Calculated properties

With rev-vdW-DF2, we obtain for a neutral La monovacancy (VLa) in LaSnSe (space group P4/nmm, no. 129) (24-atom simulation cell) a density of states within about 0.4 eV of the Fermi level of 0.549 states/eV per atom.
With DFT (PBEsol), we obtain for In2Ga3P4As(100) surface (space group Imm2, no. 44) (film thickness 8.0 Å) a mean distance to the nearest neighbour of 2.407 Å, a distance between the film's outermost nuclei of 6.816 Å and a shortest distance between two atoms of 2.324 Å.
Calculations on Pb2CdSnTe4(11-20) surface (space group R3m, no. 160) (film thickness 6.7 Å) with HISS yield an ionization energy of 5.06 eV.
Calculations on Zn substituting for Fe in Sr3Fe3Si2SbO14 (space group P321) (1 in 6) with BEEF-vdW (remark: not the ground state) yield a net spin moment of the cell of 22.03 μB and a largest spin moment on one atom of 3.929 μB.
Calculations on substitutional Bi on the Sn site (BiSn) in Ruddlesden–Popper Ba3Sn2O7 (1 of 4 replaced) with r2SCAN+rVV10 (remark: doubtful: it includes the strain energy of another functional's geometry) yield a substitution energy of 3.03 eV.
With PET-MAD-S 1.6 (machine-learned potential), we obtain for RuPt2Al4 (space group R-3m, no. 166) a volume of 15.1 Å³/atom.
Calculations on Ag2CdSiSeTe3(010) surface (space group Cm, no. 8) (film thickness 13.1 Å) with TASK yield an electron affinity of 3.77 eV.
Calculations on substitutional Te on the Cu site (TeCu) in triclinic cupric tungstate (space group P-1, no. 2) (1 of 4 replaced) with r2SCAN meta-GGA (remark: not the ground state) yield a net spin moment of the cell of 1 μB and a largest spin moment on one atom of 0.383 μB.